Calculated properties

Compound, Symmetry, System, Theory, Mean atomic volume [Å³/atom]
SnPtS4, "P2/m, no. 10", -0.5% biaxial strain in the (100) plane, PET-OMat-S+D3(BJ) (machine-learned potential), 19.8
Ag2In3, "P-3m1, no. 164", -, PBE+D3(BJ), 23.0